DFT results

r2SCAN run on monoclinic Ca2S2Se (C2/m) finished: average of the 9 shortest interatomic distances from the Ca site = 3.075 angstrom